Simulation summary

r2SCAN with HSE06 band edges predicts that S on F's site in SrSc2F8 (C2/m) (site 4g at 0 0.26 0) (remark: further charges may be stable) has a transition level above valence band (+3/+1) of 3.06 eV, a transition level below conduction band (+3/+1) of 5.04 eV, a transition level above valence band (+1/0) of 3.60 eV, a transition level below conduction band (+1/0) of 4.51 eV, a transition level above valence band (0/-1) of 4.41 eV and a transition level below conduction band (0/-1) of 3.70 eV. HSE06 hybrid DFT gives a complex of a substitutional Zr impurity at the Hf site and a native O interstitial in orthorhombic HfO2 (Pca2_1) (remark: the host may rearrange around Zr_Hf–O_i(+2)) a metastable transition level above valence band (+2/+1) of 1.01 eV and a metastable transition level below conduction band (+2/+1) of 5.08 eV. r2SCAN with HSE06 band edges gives N vacancy in Mg4TiN4 (P-1) (site 2i at 0.34 0.32 0.53) a unpaired electrons (charge +3) of 0.00, a unpaired electrons (charge +2) of 1, a unpaired electrons (charge +1) of 0.00 and a unpaired electrons (charge 0) of 1. r2SCAN with HSE06 band edges gives interstitial H in Li2O (Fm-3m) a transition level above valence band (+1/-1) of 3.70 eV and a transition level below conduction band (+1/-1) of 2.96 eV. r2SCAN meta-GGA predicts that a (01-12)-oriented trigonal KNaSO4 surface (P-3m1) (terminated by 2 O, with O beneath) has an outer atoms move out from slab middle (O) of -0.32 Å. DD-RSH-CAM gives a vacancy on the Sb sublattice in cubic Ba2DySbO6 (Fm-3m) (remark: 4f levels left out) a transition level above valence band (+3/+2) of 2.38 eV, a transition level below conduction band (+3/+2) of 4.69 eV, a transition level above valence band (-1/-4) of 3.26 eV, a transition level below conduction band (-1/-4) of 3.81 eV, a transition level above valence band (-4/-5) of 3.32 eV and a transition level below conduction band (-4/-5) of 3.75 eV. r2SCAN meta-GGA gives a (100)-oriented low clinoenstatite MgSiO3 surface (terminated by half a plane of Mg, with O beneath, from the bulk band edges) an electron affinity of 0.23 eV. HSE06 hybrid DFT gives a complex of a substitutional Al impurity at the Si site and antisite Si on the N sublattice in β-Si3N4 (remark: Al_Si–Si_N(+4) may not be converged) a binding energy (positive if they attract) (Fermi level at the valence band's top) of 3.56 eV.